We ran DFT (PBEsol) on the band of the scissor of SiH2 bonded to two Si (one mode per cell) at the reacting site after the step Si2H6(g) → Si2H5* + H* (at two bonded surface atoms (bare Si and bare Si)) on otherwise H-covered Si(110) (1.3 nm² cell) (remark: not checked against measurements; the product may have lower forms; rough, from few k-points) and found that its IR intensity per cell summed over both in-plane directions is 12 km/mol.

We ran r2SCAN+rVV10 on the band of the bend of OH bonded to Si (2 modes per cell) at the reacting site after the step O-H* + Si(nPr)(OMe)3 → O-Si(nPr)(OMe)2* + MeOH on amorphous SiO2 with 4.1 OH per nm² (1.5 nm² cell) (remark: not checked against measurements; one small patch, and a learned potential made the glass; the product may have lower forms) and found that its IR intensity per cell from the dynamic dipole normal to the surface is 37 km/mol.